DFT results

- Tl2TiFCl4 (P4/mmm, No. 123): r²SCAN net magnetization 0.12 μB/atom
- ZrNi3Ge2Si2 (Pm, No. 6), under +5.4% shear between [010] and [100]: MS0 electronic density of states near the Fermi level (within about 0.2 eV) 0.371 states/eV per atom